* gaseous WMe4, name: tetramethyltungsten: binary-encounter-Bethe (BEB) theory on Hartree-Fock orbitals with an ωB97M-V threshold (remark: not checked against measurements; Hartree-Fock's electronic state may differ from DFT's) total electron-impact ionization cross section at 8 eV 0.274 Å², total electron-impact ionization cross section at 10 eV 0.769 Å², total electron-impact ionization cross section at 12 eV 1.40 Å², total electron-impact ionization cross section at 15 eV 3.17 Å², total electron-impact ionization cross section at 20 eV 7.54 Å², total electron-impact ionization cross section at 30 eV 13.2 Å²
* gaseous Mn(CO), name: carbonylmanganese: binary-encounter-Bethe (BEB) theory on Hartree-Fock orbitals with an ωB97M-V threshold (remark: not checked against measurements; Hartree-Fock's electronic state may differ from DFT's) total electron-impact ionization cross section at 8 eV 0.228 Å², total electron-impact ionization cross section at 10 eV 1.22 Å², total electron-impact ionization cross section at 12 eV 2.04 Å², total electron-impact ionization cross section at 15 eV 2.90 Å², total electron-impact ionization cross section at 20 eV 4.10 Å², total electron-impact ionization cross section at 30 eV 5.72 Å²
* gaseous Sn(OEt), name: ethoxotin: binary-encounter-Bethe (BEB) theory on Hartree-Fock orbitals with an ωB97M-V threshold (remark: not checked against measurements) total electron-impact ionization cross section at 8 eV 0.432 Å², total electron-impact ionization cross section at 10 eV 1.02 Å², total electron-impact ionization cross section at 12 eV 1.65 Å², total electron-impact ionization cross section at 15 eV 2.90 Å², total electron-impact ionization cross section at 20 eV 5.29 Å², total electron-impact ionization cross section at 30 eV 8.53 Å²
* gaseous Mg(allyl), name: (allyl)magnesium: binary-encounter-Bethe (BEB) theory on Hartree-Fock orbitals with an ωB97M-V threshold (remark: not checked against measurements) total electron-impact ionization cross section at 8 eV 0.531 Å², total electron-impact ionization cross section at 10 eV 1.75 Å², total electron-impact ionization cross section at 12 eV 2.75 Å², total electron-impact ionization cross section at 15 eV 4.12 Å², total electron-impact ionization cross section at 20 eV 6.37 Å², total electron-impact ionization cross section at 30 eV 9.20 Å²